Ga₄N₂PSb (space group No. 8) by SevenNet-l3i5 (machine-learned potential) => formation energy 0.0 eV/atom
In2AlGaSe4 (space group P1) by DFT-PBEsol => formation energy -0.5 eV/atom
ordered In₀.₅Al₀.₅BAs₂ (space group No. 25) by PBEsol+D3 (remark: doubtful: it includes the strain energy of another functional's geometry) => formation energy 0.1 eV/atom
PbCd₄Te₂Se₃ (space group No. 8) by GAM => formation energy -0.4 eV/atom
Ni₂Sn (space group No. 227) by DFT-PBEsol => formation energy -0.1 eV/atom
ordered Mo₀.₅W₀.₅NbS₂Se₂ (space group No. 25) by BEEF-vdW => formation energy -0.8 eV/atom
CoAuNi (space group No. 107) by DFT-PBEsol => formation energy 0.1 eV/atom
InGa₂BP₃Sb (space group No. 38) by DFT-r2SCAN => formation energy -0.2 eV/atom
CdHfN₂ (space group No. 166) by DFT-r2SCAN => formation energy -1.0 eV/atom
NbAu₂Ag (space group No. 123) by r2SCAN+SOC => formation energy -0.1 eV/atom
Ca₂ZnPAs (space group No. 36) by DFT-PBEsol => formation energy -1.0 eV/atom
Zr2RuHg (space group P4/mmm) by DFT-PBEsol => formation energy -0.4 eV/atom